the reaction CH2CHC* → CHCHC* + H* on Ru(10-11) by rev-vdW-DF2 (remark: this method missed its lab check) → E<sub>TS</sub> − E<sub>IS</sub>, with the adsorbed reactant as initial state 0.32 eV
monoclinic O<sub>2</sub>Zr in P2<sub>1</sub>/c, No. 14, O monovacancy adjacent to Cl replacing O, charge -2, spin 1/2, on the O site with 4 Zr at a mean 2.21 Å and the O site with 3 Zr at a mean 2.09 Å, about C1 symmetry, nucleus: O with 4 Zr at 2.14 to 2.30 Å, 2.3 Å from the atom with the most spin by HSE06 (remark: the sign means little, as η is near 1) → ¹⁷O nuclear quadrupole coupling e²Qq/h 0.53 MHz, η 0.95